{"compound": "monoclinic hafnium dioxide", "system": "Cu–C complex (Cu(i)–C(O)), charge -1, at a 4-fold site of O, C1 symmetry, local vibrational mode: the only one", "method": "PBEsol at r²SCAN's lattice", "remark": "its lab check passed, but had no case like this; may lie within the host's longitudinal optical band", "harmonic wavenumber [cm-1]": 850}
{"compound": "bare NiAl(110) vs. amorphous SiO2 (4.1 OH nm⁻²)", "system": "initial uptake of MoCl5 after the inhibitor aniline (100 Pa; a full layer wherever it stays), under 10 Pa of precursor", "method": "transition-state theory on r²SCAN+rVV10 (no better than guessing on published processes)", "remark": "this method missed its lab check on sticking probabilities; first steps on ideal surfaces, not a film's selectivity; one patch of a glass that a learned potential made; the slab has a lower form; this approach missed its lab check on selectivity", "log10 of the uptake rate on NiAl(110) over that on SiO2 (400 °C)": 1.8, "log10 of the uptake rate on NiAl(110) over that on SiO2 (550 °C)": 2.2}
{"compound": "a-In-Zn-O (cation ratio In:Zn = 5:1)", "system": "Zn atom (bonded to 4 O; 3.73 Å from the defect) at an O vacancy holding two H (charge 0; as two H on metals; the missing O was bonded to 3 In; nearest metals In at 2.0 Å, In at 2.1 Å, In at 2.3 Å, In at 2.8 Å and In at 3.3 Å)", "method": "r²SCAN", "remark": "such values missed their lab check; a learned potential made the glass", "quadrupole coupling C_Q of ⁶⁷Zn [MHz]": -17.2, "field-gradient asymmetry η": 0.35}
{"compound": "surface-bound CH2NH on aluminum-terminated Al3Ta(110)", "method": "detailed balance with unit sticking on rev-vdW-DF2", "remark": "this method missed its lab check on binding energies", "log10 of the desorption rate constant in s⁻¹ (200 °C)": 1.8, "log10 of the desorption rate constant in s⁻¹ (300 °C)": 4.6, "log10 of the desorption rate constant in s⁻¹ (400 °C)": 6.5}